DFT results

CaIn2As2Se2S2 in R-3m | r2SCAN+rVV10 | theoretical bandgap energy: 0.00 eV
HgCd<sub>3</sub>As<sub>2</sub>I<sub>3</sub> in Pbca | HSE06 | theoretical bandgap energy: 1.99 eV
PtAu4 in I4/mmm | r2SCAN | ρ: 19.16 g/cm3 | E<sub>compound</sub> − E<sub>competing</sub> phases: 20 meV/atom | E<sub>coh</sub>: 3.82 eV per atom | total density of states (TDOS) at E<sub>F</sub>: 0.35 per eV per atom
Cs<sub>2</sub>SrSiS<sub>4</sub> in P2<sub>1</sub>/c, temperature: 300 | r2SCAN | κ<sub>L</sub> along the highest-κ direction at room temperature (r2SCAN, BTE): 0.56 W/mK | isotopically pure average lattice thermal conductivity at room temperature (r2SCAN, BTE): 0.47 W/mK | relative weight of four-phonon processes in the scattering of heat-conducting phonons at room temperature (r2SCAN Boltzmann transport): 11.4 % | mean free path above which phonons carry half of the heat at room temperature (Boltzmann transport, r²SCAN): 12.7 nm | lattice thermal conductivity along the a axis at room temperature from the Boltzmann transport equation with r2SCAN: 0.39 W/mK | r2SCAN lattice thermal conductivity κ<sub>L</sub> in the b direction at room temperature from the phonon Boltzmann equation: 0.45 W/mK
Y<sub>2</sub>AsN (10-14) surface in R-3m | r2SCAN | surface formation energy: 0.68 J/m²
Ca<sub>3</sub>Al<sub>2</sub>Sb<sub>4</sub> in Pnnm | HSE06 | theoretical E<sub>g</sub>^dir: 0.59 eV | ρ: 4.17 g/cm3 | E<sub>compound</sub> − E<sub>competing</sub> phases: 11 meV/atom
In<sub>4</sub>S<sub>5</sub> in R-3m | r2SCAN+rVV10 | K<sub>0</sub>: 49 GPa
LiCa4Al6Ge6 in Im-3m | r2SCAN | K<sub>0</sub>: 47 GPa